Within PBEsol ΔSCF on r²SCAN+rVV10 geometries, a C atom (bonded to H and 2 C, and to 2 Co of the surface; one of 2 alike) of intact adsorbed thiophene on clean Co(0001) (at a coverage of 1.19/nm²) (remark: not checked against measurements; at best metastable, as a reacted form is lower) is found to have a core-level C 1s binding-energy shift (relative to C bonded to H and 2 C in gaseous thiophene, after adding the adsorbate-free surface's work function) of -0.69 eV.
The reaction O-Si(OEt)3* + N2H4 → O-Si(OEt)2(NHNH2)* + EtOH (co-reactant's ligand exchange; following O-H* + Si(OEt)4 → O-Si(OEt)3* + EtOH; the grafted Si is bonded to one O of the surface) on α-cristobalite SiO$_2$(101) with a single-silanol surface concentration of 4.9 × 10¹⁴ cm⁻² (cell area 1.63 nm²) was studied in transition-state theory on HSE06-D3(BJ)//r²SCAN+rVV10 (remark: r2SCAN+rVV10 missed its lab check on barriers; a higher saddle may lie on the way), where its log10 of the reaction rate per free site (s⁻¹) from the gas phase at 1 Torr and 100 °C equals -6.9, its log10 of the reaction rate per free site (s⁻¹) from the gas phase at 1 Torr and 200 °C equals -5.4, its log10 of the reaction rate per free site (s⁻¹) from the gas phase at 1 Torr and 300 °C equals -4.3, its log10 of the reaction rate per free site (s⁻¹) from the gas phase at 1 Torr and 400 °C equals -3.6, its log10 of the first-order rate constant in s⁻¹ for barrier crossing from the adsorbed state at 100 °C equals -6.6 and its log10 of the first-order rate constant in s⁻¹ for barrier crossing from the adsorbed state at 200 °C equals -2.8.
TS2 for aqueous cleavage of the Si-Si bond of Si(OH)$_3$-SiF$_3$ (silicon cluster model) by HF$_2$⁻ (3 further explicit waters, etchant at 1 mol/L, associative path; at this point: Si-Si breaks) was studied in ωB97M-V/SMD//B3LYP-D4, where its Wiberg bond index of the Si–Si bond to the leaving group equals 0.40, its partial charge on the central Si from IAO population analysis equals 1.80 e and its leaving-silicon IAO charge equals 1.18 e.
Within ωB97M-V//ωB97X-D3(BJ), the gas-phase dissociative ionization e⁻ + Al(OH)(Me-amd)2 → Al(OH)(Me-amd)⁺ + Me-amd + 2 e⁻ (Me-amd: N,N'-dimethylacetamidinato) (remark: not checked against measurements) is found to have a 0 K thermochemical limit for the reaction of 9.86 eV.
hexagonal 2H-MoTe$_2$ (P63/mmc) with Te sites 1% occupied by As (2.6×10²⁰ dopants/cm³) (bulk layered material, ordered neutral dopants, lattice constants fixed at pristine r2SCAN+rVV10 values, SOC neglected) was studied in TASK on r²SCAN+rVV10 geometries (remark: the same calculation in HSE06 missed its lab check), where its rigid-band c-axis hole optical mass of the dopant-free host at the same carrier concentration equals 1.67 m₀ and its hole optical effective mass perpendicular to c from the rigid bands of the pristine host at equal carrier density equals 0.932 m₀.
the gas-phase dissociation Sb(NHMe)3 → Sb(NHMe)2 + NHMe was studied in CCSD(T)//ωB97X-D3(BJ) (remark: not checked against measurements), where its energy required to break the bond at T = 0 K equals 2.68 eV.
Al(N(CH3)2)2(EtCp) adsorbed on Al-terminated NiAl(100) was studied in detailed balance with unit sticking on rev-vdW-DF2 (remark: this method missed its lab check on binding energies; an adsorbate's ring lies on the surface, and has nearly left its metal; some starts fell apart, so it may be short-lived), where its log10 of the desorption rate constant in s⁻¹ at 200 °C equals -22.4, its log10 of the desorption rate constant in s⁻¹ at 300 °C equals -14.5 and its log10 of the desorption rate constant in s⁻¹ at 400 °C equals -8.9.
The reaction Cl* + H* → HCl(g) (recombinative desorption) at the two atoms of the upper terrace's last dimer (Si-Cl and Ge-H) on rebonded SB step model of otherwise clean Si(001)-(2 × 1) (4.73 nm² supercell) was studied in r²SCAN+rVV10 (remark: not checked against measurements; a bare dimer is flat rather than buckled in some state; a structure isn't fully relaxed; other bonds change too; the steps were kept buckled, though a level form with spins is lower in some methods), where its reaction energy with products at infinite separation equals 2.39 eV.